1. hexagonal TaMoRh3Co3 (space group #187), neutral Mo_Co, supercell of 24 atoms: PBEsol density of states within about 0.4 eV of the Fermi level 0.941 states/eV per atom, net spin moment of the cell 0.000 μB, largest spin moment on one atom 0.000 μB
2. tetragonal Ta2WSi2 (space group #127), (100) surface, film thickness 13.1 Å: PBEsol calculated band gap 0.00 eV
3. hexagonal AuCuGa2O4 (space group #187): r2SCAN+D4 calculated band gap 0.71 eV
4. monoclinic ScInCrF6 (space group #5), (100) surface, film thickness 11.6 Å: PBEsol+U net magnetic moment 0.44 μB/atom
5. monoclinic Ti5CrN6 (space group #12), Hf_Ti (site 3 of 3), 1 in every 15 substituted: PET-OMat-S (machine-learned potential) (remark: not the ground state) substitution energy 0.03 eV
6. monoclinic PdNiAu2Sn4 (space group #10), Ge_Sn (6-fold site), 1 in every 16 substituted: AM05 (remark: doubtful: it includes the strain energy of another functional's geometry) substitution energy 0.33 eV
7. tetragonal Ca6RuO8 (space group #139), neutral Ru_Ca, supercell of 30 atoms: BEEF-vdW net spin moment of the cell 4 μB, largest spin moment on one atom 1.331 μB
8. monoclinic Ti3Co2Ni (space group #15): PBEsol density of states within about 0.4 eV of the Fermi level 0.741 states/eV per atom, energy of mixing from TiCo and TiNi in the Immm structure -1.309 meV/atom
9. HfNb2VO8 (space group Cmmm): r2SCAN density of states within about 0.4 eV of the Fermi level 0.177 states/eV per atom, spin polarisation near the Fermi level 89.63 %, largest spin moment on one atom 1.676 μB
10. hexagonal TaMnGe (space group #189), (10-10) surface, film thickness 16.7 Å: r2SCAN density of states within about 0.2 eV of the Fermi level 0.468 states/eV per atom, spin polarisation near the Fermi level 2.59 %, largest spin moment on one atom 3.910 μB
11. orthorhombic InGa2P2Sb (space group #44), Si_P (next to 4 Ga), 1 in every 10 substituted: r2SCAN+rVV10+SOC (remark: doubtful: it includes the strain energy of another functional's geometry) substitution energy 1.09 eV
12. monoclinic strontium pyrophosphate (space group #12): PBEsol lowest optical phonon at the zone centre (negative if imaginary) 52.59 cm⁻¹
13. tetragonal potassium chromium oxide (K3CrO8) (space group I-42m), substitutional Rb impurity at the K site (12-fold site), 1 in 6: r2SCAN lattice constant a 6.758 Å, lattice constant c 7.561 Å, mean distance from the doped site to its 12 nearest neighbours 2.985 Å, change in volume per atom 1.994 %
14. HfNbMnCo (space group F-43m): HSE06 largest spin moment on one atom 1.715 μB
15. monoclinic MgZnPb4Sn4Te10 (space group #6): PET-OMAD-S (machine-learned potential) volume 30.5 Å³/atom
16. hexagonal HfMoN2 (space group #187): PBEsol lowest optical phonon at the zone centre (negative if imaginary) 155.0 cm⁻¹
17. tetragonal Hf2CoNi3Si4 (space group #115): PET-OMat-S (machine-learned potential) bulk modulus 176 GPa
18. tetragonal Mg4La3Sc (space group #123): AM05 density of states within about 0.4 eV of the Fermi level 1.078 states/eV per atom
19. Pt5ZnAs (space group P4/mmm), neutral B interstitial, 28-atom cell, from the pure elements: vdW-DF-C09 (remark: doubtful: it includes the strain energy of another functional's geometry) formation energy 0.37 eV
20. trigonal Pd2Te2SeS (space group #156), isolated sheet, 3-layer: rev-vdW-DF2 density of states within about 0.2 eV of the Fermi level 0.406 states/eV per atom
21. V3Mo3Sn2 (space group R32), neutral Mo vacancy, 32-atom cell: r2SCAN+SOC density of states within about 0.4 eV of the Fermi level 0.694 states/eV per atom
22. orthorhombic Fe6In2Sn3Pb (space group #44): PBEsol (remark: not the ground state) density of states within about 0.4 eV of the Fermi level 0.687 states/eV per atom, spin polarisation near the Fermi level -40.34 %, shear modulus (Hill average) 62.64 GPa, Young's modulus (Hill average) 158.0 GPa, highest zone-centre vibration of the computed cell 266.0 cm⁻¹, largest spin moment on one atom 1.891 μB
23. orthorhombic CoRuPt2Ni6Al6 (space group #44): MACE-MPA-0 (machine-learned potential) volume 12.6 Å³/atom
24. PbFe2HfO6 (space group Pmn21): r2SCAN+rVV10 (remark: not the ground state) volume 11.5 Å³/atom